Computed values

Calculations on a (11-20) slab of trigonal B₃BiAsSb [P3m1, #156] (3.7 Å film) with PBE yield an ionization potential (IP) of 4.8 eV.
With r2SCAN+D3(BJ)-ATM, we obtain for the (11-20) surface of In4AlN2Sb3 [R3m] (8.3 Å film) an ionization potential (IP) of 4.7 eV.
Experiment gives AlAs (F-43m) an ionisation energy of 6 eV. Calculations on a (110) slab of aluminum arsenide (AlAs) (14.1 Å film) with PBEsol yield an ionization potential (IP) of 5.3 eV.
With r2SCAN, we obtain for a (001) slab of orthorhombic SnAg₂BaSe₄ [I222, #23] (12.9 Å film) an ionization potential (IP) of 5.0 eV.
Experimentally, GaSb (F-43m) has an ionisation energy of 4.76 eV. Calculations on the (11-20) surface of wurtzite GaSb [P63mc] (6.5 Å film) with PBE yield an ionization potential (IP) of 4.8 eV.
Calculations on a sheet of monoclinic SnSSe [C2/m, #12] (1 layer) with PBE+D3(BJ) yield an ionization potential (IP) of 6.1 eV.
Calculations on a (100) slab of orthorhombic scandium tantalate (ScTaO₄) [Cmmm, #65] (13.3 Å film) with PBEsol yield an ionization potential (IP) of 6.8 eV.
With PBE, we obtain for a (100) slab of monoclinic hafnium oxide (HfO₂) [C2/m, #12] (18.9 Å film) an ionization potential (IP) of 5.7 eV.
Calculations on a (001) slab of silicon (Si) (12.2 Å film, hydrogen-capped) with HSE06 yield an ionization potential (IP) of 5.4 eV.
Calculations on a sheet of monoclinic GaIn₃Se₃S [Cm, #8] (1 layer) with HSE06@PBE yield an ionization potential (IP) of 6.4 eV.
With LAK, we obtain for a (001) slab of cubic cobalt antimony sulfide (CoSbS) [P2₁3, #198] (8.8 Å film) an ionization potential (IP) of 4.9 eV.
With SCAN, we obtain for a (100) slab of orthorhombic AlGa₂P₃ [Imm2, #44] (3.9 Å film) an ionization potential (IP) of 6.0 eV.